Task: estimate the DFT (r2SCAN) result for MgTi5 (space group P-6m2) (under 5 GPa).
Answer: change in volume -4.603 %

Task: estimate the vdW-DF3-opt1 result for NiCuAl (space group Cmcm) (+2.4% biaxial strain in (010), no Poisson relaxation).
Answer: density of states within about 0.2 eV of the Fermi level 0.307 states/eV per atom, energy relative to the unstrained cell 13.50 meV/atom and mean in-plane stress, positive in tension 8.132 GPa

Q: What does rSCAN give for Ba2AlTaO6 (space group Fm-3m)?
A: The formation energy is -3.35 eV per atom.

Q: What does DFT-PBEsol give for BaSrF4 (space group P4/mmm)?
A: The shear modulus (Hill average) is 29.58 GPa, the Young's modulus (Hill average) is 77.41 GPa, the elastic constant C11 is 104.8 GPa, the elastic constant C12 is 47.73 GPa and the elastic constant C13 is 47.17 GPa.

Task: estimate the PET-OMAD-S (machine-learned potential) result for Sn3GeSi2 (space group Imm2).
Answer: elastic Debye temperature 250.4 K

Q: What does DFT (r2SCAN) give for Pb2Sn4Se5Te (space group P3m1)?
A: The volume is 29.1 Å³ per atom.

Q: What does DFT (r2SCAN) give for VRuIr2O8 (space group Immm) (remark: doubtful: the cells may be in different spin or electronic states, so their differences needn't come from the stated change)?
A: The density of states within about 0.4 eV of the Fermi level is 0.426 states/eV per atom.

Q: What does WC give for Pt3Pd3Ge2Si (space group Amm2)?
A: The density of states within about 0.2 eV of the Fermi level is 0.263 states/eV per atom.

Task: estimate the DFT-PBEsol result for PbSc2SnO6 (space group R3).
Answer: hole mass (harmonic mean over directions) 2.599 m_e, shear modulus (Hill average) 59.27 GPa, Young's modulus (Hill average) 156.7 GPa, elastic constant C11 254.9 GPa and elastic constant C12 128.8 GPa

Q: What does DFT-PBEsol give for YAuSe2 (space group C2/m)?
A: The hole mass (harmonic mean over directions) is 0.387 m_e, the shear modulus (Hill average) is 7.06 GPa, the Young's modulus (Hill average) is 20.24 GPa, the Poisson's ratio (Hill average) is 0.432 and the longitudinal speed of sound in a polycrystal is 3.084 km/s.

Q: What does SevenNet-l3i5 (machine-learned potential) give for Ti4InC2S (space group P-6m2)?
A: The bulk modulus is 147 GPa.

Task: estimate the r²SCAN+D4 result for Ba2AuO4 (space group I4/mmm).
Answer: calculated band gap 0.00 eV